Calculations on a shorted thin-film capacitor of wurtzite-structured ZnO(0001) with N-terminated TiN(111) as top and bottom electrodes (8 cation planes thick, rock-salt TiN strained to fit the film, single domain, at the interface that the polarization points toward) with r²SCAN+rVV10 (remark: not checked against measurements; an electrode reconstructed; an interface reacted) yield an interfacial Zn–N contact density (Zn in the film, N in the electrode) of 11.1 per nm², a shortest Zn(film)–N(electrode) distance of 2.01 angstrom, an average Zn(film)–N(electrode) bond length of 2.13 angstrom, an interfacial Zn–Ti contact density (Zn in the film, Ti in the electrode) of 14.3 per nm², a shortest Zn(film)–Ti(electrode) distance of 2.99 angstrom and an average Zn(film)–Ti(electrode) bond length of 3.14 angstrom.